DFT results

With r2SCAN meta-GGA, we obtain for Ga₃In₂As₂Sb₃ (Imm2, No. 44) a lattice constant a of 4.329 Å, a lattice constant b of 4.329 Å, a lattice constant c of 30.64 Å, a density of 5.517 g/cm³, a mean distance to the nearest neighbour of 2.617 Å and a shortest distance between two atoms of 2.535 Å.

With DFT-LDA, we obtain for Pb substituting for Ga in CoGaSn (F-43m) (1 in 8) a density of states within about 0.4 eV of the Fermi level of 0.731 states/eV per atom.

Calculations on Sn substituting for Al in Ta5AlSi2 (Fmmm) (1 in 4) with rMS-RPBEl (remark: doubtful: it includes the strain energy of another functional's geometry) yield a substitution energy of 0.60 eV.

With DFT (PBEsol), we obtain for a neutral Pb vacancy (site 1 of 2) in NaScPb2O6 (R3) (30-atom cell) a net spin moment of the cell of 4 μB and a largest spin moment on one atom of 0.962 μB.

With HSE06 hybrid DFT, we obtain for GdCa₂O₃ (C2/m, No. 12) a largest spin moment on one atom of 7.046 μB.

With vdW-DF, we obtain for the neutral Cᵢ defect in CoIrLaP₂ (I4̄m2, No. 119) (supercell size: 25 atoms) a density of states within about 0.4 eV of the Fermi level of 0.651 states/eV per atom.

Calculations on Au₃RbSi (R3m, No. 160) with TM yield a volume of 22.6 Å³/atom.

With HSE06 hybrid DFT, we obtain for Si substituting for Ga in CaRh2GaGe (I4mm) (1 in 5) a substitution energy of -0.72 eV.

With DFT (PBEsol), we obtain for the neutral Oᵢ defect in VMnP₂O₈F₂ (P1̄, No. 2) (supercell size: 28 atoms, reference: pure elements) a formation energy of 1.79 eV.

With r²SCAN+rVV10+SOC, we obtain for the (11-20) surface of CuGePS (R3m) (3.7 Å film) an electron affinity of 4.18 eV.

Calculations on a (100)-oriented surface of Sr₃AsSb (Pmmn, No. 59) (slab thickness = 9.5 Å) with HSEsol yield a calculated band gap of 0.82 eV.

Calculations on In₅Te₂SeS₂ (R3̄m, No. 166) with DFT (PBEsol) yield a calculated band gap of 0.00 eV.

With HSE06 hybrid DFT, we obtain for the neutral V(I) defect (5-fold site) in PdRb₂I₆ (I4/m, No. 87) (supercell size: 36 atoms) (remark: doubtful) a calculated widest gap near the Fermi level of 0.793 eV and a calculated gap between filled and empty levels of 0.793 eV.

Calculations on the neutral V(Te) defect (site 6 of 8) in Zn₃CdBe₄Te₈ (P3m1, No. 156) (supercell size: 48 atoms, reference: pure elements) with r²SCAN+rVV10 yield a formation energy of 1.31 eV.

Calculations on AlGaNiRu (Pmmm, No. 47) with optB88-vdW yield a density of states within about 0.4 eV of the Fermi level of 0.337 states/eV per atom.

With r2SCAN meta-GGA, we obtain for the Ag(Au) defect (next to 6 Al and 3 Sc) in AlAuSc (P6̄2c, No. 190) (1 out of 12) (remark: doubtful: it relaxed to a cell whose proportions differ from the given one's by over 8%) a density of states within about 0.4 eV of the Fermi level of 0.429 states/eV per atom.

Calculations on Ba2Pd6SnP (R-3m) with r2SCAN meta-GGA yield a lattice constant a of 6.554 Å and a lattice constant c of 17.90 Å.

Calculations on AuAsTe (C2/m, No. 12) with v2-sregTM yield a calculated band gap of 0.00 eV.

With SevenNet-l3i5 (machine-learned potential), we obtain for the Ga(Si) defect (site 4 of 8) in SnGeSi₄ (Pm, No. 6) (1 out of 16) a substitution energy of -0.17 eV.

With MACE-MPA-0 (machine-learned potential), we obtain for the S(P) defect in Ga₃InPAs₃ (P3m1, No. 156) (1 out of 4) a substitution energy of -0.27 eV.

Calculations on the (100) surface of Au3Ag2In (Pmmn) (7.2 Å film) with WC (remark: doubtful: it includes the strain energy of another functional's geometry) yield a surface energy of 1.08 J/m2.

With AM05, we obtain for a (112̄0) thin film of CuMg₂Ca₂ (about 8 Å thick, orientation given in the ordered crystal's axes, with barium in place of the outermost calcium) a work function of 1.42 eV.

Calculations on P substituting for S (site 2 of 2) in Cd5OS4 (I-4m2) (1 in 12) with SOGGA (remark: doubtful: it includes the strain energy of another functional's geometry) yield a substitution energy of 2.48 eV.

Calculations on Sn₄Ni₂Pd (C2/m, No. 12) with r2SCAN meta-GGA yield a lattice constant a of 12.49 Å, a lattice constant b of 4.125 Å, a lattice constant c of 5.264 Å, a density of 8.850 g/cm³, a mean distance to the nearest neighbour of 2.664 Å and a β of the conventional cell of 104.7 °.

With DFT (PBEsol), we obtain for TiCu₂Li₂S₄ (I4̄2m, No. 121) (remark: without LO-TO splitting) a highest zone-center phonon frequency of 458 cm-1.

With DFT-LDA, we obtain for the (100) surface of ZrTi3N4 (I4/mmm) (8.6 Å film) a density of states within about 0.2 eV of the Fermi level of 0.494 states/eV per atom.

Calculations on the neutral V(Ti) defect (site 2 of 3) in Hf₂Ti₅C₂N₅ (C2/m, No. 12) (supercell size: 42 atoms) with DFT (PBEsol) yield a density of states within about 0.4 eV of the Fermi level of 0.291 states/eV per atom.

With DFT (PBEsol), we obtain for Ni₂Co₇ (P3̄1m, No. 162) a volume of 10.4 Å³/atom.

Calculations on AuIrV₃Nb₃ (R3, No. 146) with r2SCAN meta-GGA yield a transverse speed of sound in a polycrystal of 2.916 km/s and an elastic Debye temperature of 388.5 K.

Calculations on WMoSrS₆ (C2, No. 5) with r2SCAN meta-GGA yield a volume of 23.8 Å³/atom.

Calculations on a (100) thin film of Ni₃Ge (around 9 angstroms thick, outermost nickel swapped out for palladium) with r2SCAN meta-GGA yield a work function of 4.85 eV.

With DFT (PBEsol), we obtain for GaRh₃ (I4/mmm, No. 139) a formation energy of -0.34 eV/atom.